Computed values

We ran r2SCAN+rVV10 on the (211) surface of Rh2MnSi (Fm-3m) and found that its work function Φ is 4.3 eV. When a (112)-oriented surface of AlCo6Si (P4/mmm) is calculated with r2SCAN, the work function Φ is 4.9 eV. When a (201)-oriented surface of CuNb6Ni (Pm-3) is calculated with r2SCAN, the work function Φ is 4.1 eV. We ran r2SCAN on the (110) surface of Ti2Fe3Al (Cmcm) and found that its work function Φ is 4.1 eV. When the (111) surface of WMn2B2C (Cmmm) is calculated with r2SCAN, the work function Φ is 4.6 eV. When the (11-22) surface of TiNb3Te6 (P6322) is calculated with r2SCAN+rVV10, the work function Φ is 4.6 eV. When a (103)-oriented surface of Mn2ScTi4 (I4/mmm) is calculated with r2SCAN, the work function Φ is 3.7 eV. We ran r2SCAN on a (113)-oriented surface of Cr2GeN (Cmcm) and found that its work function Φ is 4.5 eV. We ran r2SCAN on a (20-21)-oriented surface of Co9SiTa2 (P-3m1) and found that its work function Φ is 4.9 eV. We ran r2SCAN+rVV10 on a (130)-oriented surface of Cr4Pd (I4/m) and found that its work function Φ is 4.0 eV. When the (10-11) surface of HfTi2 (P6/mmm) is calculated with r2SCAN, the work function Φ is 3.9 eV. When the (11-21) surface of NbBeB (P-6m2) is calculated with r2SCAN, the work function Φ is 4.2 eV. When the (211) surface of YTh2MnC3 (P4/mmm) is calculated with r2SCAN, the work function Φ is 2.7 eV. We ran PBEsol on a (10-10)-oriented surface of B3Co3Ni4 (P63mc) and found that its work function Φ is 4.9 eV. We ran PBEsol on a (10-10)-oriented surface of CCr2Ge (P63/mmc) (non-spin-polarized) and found that its work function Φ is 4.4 eV. We ran r2SCAN on a (102)-oriented surface of BaCu2O5Y (P4/mmm) and found that its work function Φ is 5.1 eV. When a (100)-oriented surface of GeV (P213) is calculated with r2SCAN, the work function Φ is 4.2 eV. We ran PBEsol on a (10-13)-oriented surface of AlCr2Ru3 (P-3m1) and found that its work function Φ is 4.6 eV. We ran r2SCAN on a (103)-oriented surface of HHfMnSi (P4/nmm) and found that its work function Φ is 3.8 eV. When a (111)-oriented surface of Fe3Ni (P4/mmm) is calculated with r2SCAN, the work function Φ is 4.8 eV. When the (331) surface of L21 Fe2CrGa (Fm-3m) is calculated with PBEsol, the work function Φ is 4.4 eV. When a (11-20)-oriented surface of HfTi3 (R-3m) is calculated with r2SCAN, the work function Φ is 4.2 eV. When a (01-18)-oriented surface of C3Hf4N2Ta2 (R-3m) is calculated with r2SCAN, the work function Φ is 3.0 eV. When a (109)-oriented surface of BeCo2 (I4/mmm) is calculated with r2SCAN, the work function Φ is 5.0 eV. When a (010)-oriented surface of C5TaTi5 (C2/m) is calculated with r2SCAN, the work function Φ is 3.8 eV. We ran r2SCAN+rVV10 on a (001)-oriented surface of ClCrN (Pmmn) and found that its work function Φ is 6.8 eV. We ran r2SCAN on a (001)-oriented surface of NbNiSi (Pnma) (non-spin-polarized) and found that its work function Φ is 4.1 eV. We ran r2SCAN on a (021)-oriented surface of Ni13Pt2 (P-1) and found that its work function Φ is 4.7 eV. We ran r2SCAN on a (103)-oriented surface of MnPt2 (P4/mmm) and found that its work function Φ is 5.1 eV. When a (001)-oriented surface of Mn2PrSi2 (I4/mmm) is calculated with r2SCAN, the work function Φ is 2.4 eV. We ran r2SCAN on a (110)-oriented surface of rocksalt HV (Fm-3m) and found that its work function Φ is 4.2 eV. We ran r2SCAN on a (221)-oriented surface of Fe3GeH (Pm-3m) and found that its work function Φ is 4.5 eV.